DFT results

## BaGa2B2O7(1 0 0) (No. 63)
r2SCAN results
surface energy: 1.06 J/m2